RPBE ΔSCF on r2SCAN+rVV10 geometries run on bare Cu(111), surface Cu atom (bonded to 9 Cu, and to O of the adsorbate; 0.1 Å above the adsorbate-free surface's top heavy atom) beside reacted SOCl2 (split into OS (on Cu) and 2 × Cl (on Cu)), coverage 1.14 per nm² (remark: other products may be lower) finished: core-level Cu 2p3/2 binding energy (from the Fermi level, calibrated to one measured line) = 932.50 eV, core-level Cu 2p3/2 binding-energy shift (relative to the substrate's own line) = -0.31 eV